First-principles data

GaIn7TeSe7 (space group P3m1) | rev-vdW-DF2 (remark: doubtful: the gap is so narrow that the bands may be crossed or inverted) | computed band gap 0.04 eV
CSi2O6 (space group C222) | HSE06 | computed band gap 7.92 eV
Si3Ge5 (space group P-43m), +1% biaxial (001) strain at constant perpendicular cell length | PBE0@PBE | computed band gap 1.31 eV
Ni2Pd2GeSi3 (space group Pm), under +1.5% shear between [010] and [100] | PBE | computed band gap 0.00 eV
ZnGa2S4 (space group I-42m) | HSE06@PBE | computed band gap 3.12 eV
Zn2STe (space group R3m), +0.75% [0001] uniaxial strain | PBE | computed band gap 0.28 eV [lab value: unstrained ZnS0.5Te0.5 (alloy): band gap = 2.36 eV]
LiAsO3 (space group R3m) | PBE+D3 | computed band gap 0.00 eV
TaRb3O8 (space group I-42m), lattice parameters set to K3TaO8 values | PBEsol | computed band gap 3.33 eV
Al2BiLuO6 (space group P4/mmm) | PBE | computed band gap 2.81 eV
tetragonal WMgSr2O6 | r2SCAN | computed band gap 3.45 eV [lab value: optical gap = 3.6 eV (onset of absorption, approximate)]
InAsO4 (space group P3_121), (0001) biaxial strain, ε = +1.6% | HSE06@PBE | computed band gap 4.21 eV
AlCoFeMn (space group F-43m) | RPBE | computed band gap 0.00 eV
ZnNaAs (space group P4/nmm) | HSE06@PBE | computed band gap 1.27 eV
Ga6ZnSiN8 (space group Pm) | PBE0@PBE | computed band gap 3.83 eV
ZrHfS4, atomically thin sheet, -1% equibiaxial in-plane strain | LDA | computed band gap 0.86 eV
FeN (space group Fm-3m) | WC (remark: not the ground state) | computed band gap 0.00 eV
GeSc2Se2Te2 (space group I-4m2), (001) biaxial strain, ε = -2% | PBEsol (remark: doubtful: the gap is so narrow that the bands may be crossed or inverted) | computed band gap 0.05 eV
AlGaSb2 (space group Cm), +3.6% [100] uniaxial strain | PBE | computed band gap 0.51 eV
ZrBaSe3 (space group Pnma) | HSE06 | computed band gap 1.05 eV
AlGa7N8 (space group P3m1), (0001) biaxial strain, ε = +2% | GLLB-SC | computed band gap 3.16 eV
Fe4ZrLaSi4 (space group C2/m) | PBE | computed band gap 0.00 eV
Cd2PCl (space group R3m), lattice parameters set to Cd2AsCl values | r2SCAN | computed band gap 0.00 eV
Cr2Nb4C3 (space group P-3m1) | PBE | computed band gap 0.00 eV
PbGePBi (space group R3m), lattice parameters set to PbSnPBi values | PBE | computed band gap 0.00 eV
Mg2SSe (space group R3m) | HSE06 | computed band gap 3.75 eV
LaLi2GaO4 (space group C2/m), at 10 GPa | PBEsol | computed band gap 2.50 eV
Tl3SbI6 (space group Fm-3m), at 6 GPa | HSEsol | computed band gap 0.00 eV
CsCl-type CsI (space group Pm-3m) | LDA | computed band gap 3.36 eV [lab value: band gap = 6.3 eV (B2 (CsCl-type))]
Ru3NbTaTi (space group Pmm2) | RPBE | computed band gap 0.00 eV
NaCrSe2 (space group R-3m), +3% biaxial strain in the (0001) plane, other dimensions held | mBJ | computed band gap 1.88 eV
TiZrSi2 (space group P2_1/m) | PBE | computed band gap 0.00 eV
Mg4SiGe (space group R-3m), (0001) biaxial strain, ε = -0.8% | PBE (remark: doubtful: the gap is so narrow that the bands may be crossed or inverted) | computed band gap 0.12 eV